Computed values

formula; system; theory; remark; result
bare Ru(0001) surface; "reaction WF4* → WF3* + F* (further dissociation; following WF6 → WF5* + F* and then WF5* → WF4* + F*; the grafted W is bonded to three Ru of the surface), surface supercell of 1.01 nm²"; rev-vdW-DF2//r²SCAN+rVV10; not checked against measurements; "net energy change on reaction, ΔE 0.91 eV; E_rxn to the product, at the best site located 0.70 eV"
dissociation of adsorbed CH4 into adsorbed CH3 and H on Mo(111); -; r²SCAN+rVV10//rev-vdW-DF2; not checked against measurements; reaction energy with each species adsorbed separately -0.49 eV